Calculations on Ca3Rh4Si4 (I-43m, cubic) with DFT (r2SCAN) yield a shear modulus G of 51.5 GPa, a Young's modulus of 136 GPa, a Poisson ratio (ν) of 0.32, a D_calc of 5.27 g/cm3, an incompressibility K of 122 GPa and an elastic anisotropy index Aᵁ of 0.08.

Calculations on TaPdCu4 (F-43m, cubic) with DFT (r2SCAN) yield a V/N of 12.8 Å^3/atom.

With DFT (r2SCAN), we obtain for SrYF5 (C2/c, monoclinic) a CBM effective mass of 1.30 mₑ.

Calculations on the 119Sn Mössbauer spectrum of CaMg4Sn5 (P4/mmm) with DFT (r2SCAN) yield a ⟨δ⟩ relative to CaSnO3 or SnO2 of 2.47 mm/s.

With r2SCAN+rVV10 shifted to the HSE06 gap, we obtain for C2H10AlB5N2O10 (Pc, monoclinic) a refractive index n (λ → ∞) of 1.52, an electronic part of the relative permittivity (ε_el) of 2.32, a refractive index at 589 nm of 1.53, an optical birefringence (λ → ∞) of 0.032, a Δn(589 nm) of 0.033 and an Abbe number V_d of 85.

With DFT (r2SCAN), we obtain for LaAu2 (P6/mmm, hexagonal) a shear modulus G of 15.3 GPa, a Young's modulus of 43.2 GPa, a Poisson ratio (ν) of 0.41, a D_calc of 12.1 g/cm3, an incompressibility K of 74.8 GPa and an elastic anisotropy index Aᵁ of 2.1.

With DFT (r2SCAN), we obtain for La2TaIr4Ge3 (P-4m2, tetragonal) a reflectance trough wavelength of 540 nm and a R at the reflectance dip of 41 %.

With DFT (r2SCAN), we obtain for PdAl7 (Cmcm, orthorhombic) a V/N of 15.6 Å^3/atom.